{"formula": "MnCo10Al9", "sg": "I4/m", "case": "(210) surface", "xc": "RPBE", "hydrogen adsorption energy calculated with the RPBE functional [eV]": -0.66, "nitrogen adsorption energy calculated with the RPBE functional [eV]": -0.66, "RPBE adsorption energy of H relative to that of N [eV]": 0.00}
{"formula": "VMo7", "sg": "P4/mmm", "xc": "r²SCAN", "cell volume per atom [Å³/atom]": 15.3}